According to rVV10, a 2D sheet of Ge3AsP2 in C2/m, monoclinic (thickness 1 layer) has a harmonic average of the effective mass of holes over crystal directions of 1.140 m₀.
According to r²SCAN, HfPd2Au6 in C2/m, monoclinic has a N(E) within ~0.2 eV of E_F of 0.337 states/eV per atom.
At the PBEsol level, a neutral La vacancy in La3FeAl3Si2 in P31m (27-atom cell, from the pure elements) (remark: doubtful: the cell isn't fully relaxed) shows a defect formation enthalpy ΔH_f of 3.67 eV.
According to LDA, Sc3Ir2In3(10-10) surface in P-62m, hexagonal (slab thickness = 19.2 Å) (remark: doubtful) has a N(E) within ~0.2 eV of E_F of 0.618 states/eV per atom.
According to PBEsol, Au4Cu2Zn3 in C2/m has a frequency of the lowest Γ-point optical mode (negative values denote imaginary frequencies) of 50.47 cm-1.
According to PET-OMat-S (machine-learned potential), In-site Ge (Ge_{In}) in Mg2AuIn in P4/mmm, tetragonal (site fraction 1/8) has a ΔE_sub of 0.13 eV.
According to r2SCAN+SOC, neutral antisite P on the Ga sublattice (P_{Ga}) (site 3 of 5) in Ga5AlPSb5 in P1, triclinic (24-atom host supercell, chemical potentials taken from the elemental phases) has a defect formation enthalpy ΔH_f of 2.07 eV.
At the optB88-vdW level, the (110) surface of MoRh3Zn2 in P4/mmm (8.0 Å film) shows a work function φ of 4.55 eV.
According to PBEsol, Se-site Sb (Sb_{Se}) (site 2 of 2) in Hg4S3Se in P3m1, trigonal (site fraction 1/6) (remark: doubtful: the moment doesn't fit the electron count, so bands are partly filled on this k-mesh) has a net spin magnetisation per cell of 0.679 μB and a largest local spin magnetic moment μ_spin of 0.125 μB.
According to r²SCAN, a (110) film of TiMo2 (about 11 Å thick, with Nb for the outermost Ti) (remark: doubtful) has a N(E) within ~0.2 eV of E_F of 0.723 states/eV per atom.
According to PBEsol+D3, Se-site As (As_{Se}) (2-fold site) in Ga5P3Se3 in Pm, monoclinic (site fraction 1/9) (remark: doubtful: it includes the strain energy of another functional's geometry) has a ΔE_sub of 1.45 eV.
According to HSE06, KMnTe2(100) surface in I-4m2, tetragonal (slab thickness = 4.3 Å) (remark: doubtful: it includes the strain energy of another functional's geometry) has a surface energy per unit area of 0.30 J/m2.
According to r²SCAN, neutral antisite Si on the Sn sublattice (Si_{Sn}) (site 2 of 2) in SnSiGe2 in Pmc21, orthorhombic (32-atom simulation cell) has an average outward displacement of the defect's nearest neighbors of -0.166 Å and a maximum host-atom displacement of 0.178 Å.
According to PBEsol, Ti4AuAg in P4/mmm, tetragonal has a cell volume per atom of 16.6 A^3/atom.
According to PBEsol, the (11-20) surface of Co3NiAl3 in R3m (4.0 Å film) has a magnetic moment per atom of 0.63 μB/atom.
According to HSE06, Na5PuO6 in C2/m has a calculated largest energy gap near the Fermi level of 3.442 eV, a calculated energy gap between occupied and unoccupied states of 3.442 eV and a largest local spin magnetic moment μ_spin of 1.312 μB.
According to MACE-MPA-0 (machine-learned potential), a neutral Nb interstitial (Nb_{i}) in Nb8AsP7 in Amm2, orthorhombic (32-atom host supercell, chemical potentials taken from the elemental phases) (remark: doubtful) has a defect formation enthalpy ΔH_f of 5.14 eV.
At the PBEsol level, Zr3Fe in P4/mmm, tetragonal shows a longitudinal acoustic velocity (polycrystalline average) of 4.779 km s⁻¹, a polycrystalline transverse sound velocity of 2.352 km s⁻¹ and a Θ_D (elastic) of 296.5 K.
According to HSE06, Ca2NH in Fd-3m has a calculated band gap of 2.47 eV.
According to PBEsol, Cr substituting for Ta in 1T-TaS2 in P-3m1 (1 in 9) has a N(E) within ~0.4 eV of E_F of 0.432 states/eV per atom, an electron spin polarization in an energy window around E_F of -3.53 %, a net spin magnetisation per cell of 2.325 μB and a largest local spin magnetic moment μ_spin of 2.757 μB.
At the PBEsol level, a (001) surface slab of NbNi3 (thickness: approx. 14 Å) shows an a-axis lattice constant of 4.196 Å, a b of 5.048 Å, a mean NN distance of 2.472 Å and a thickness t measured between outermost atomic centres of 11.79 Å.
At the r2SCAN+SOC level, Ti5Mo3 in Pmm2, orthorhombic shows a N(E) within ~0.4 eV of E_F of 1.346 states/eV per atom.
According to HSE06, the (10-10) surface of BaMg2FeH8 in P-3m1 (7.8 Å film) has a surface energy per unit area of 0.46 J/m2.
At the WC level, MgLa2Al7 in P-4m2, tetragonal shows a N(E) within ~0.4 eV of E_F of 0.467 states/eV per atom.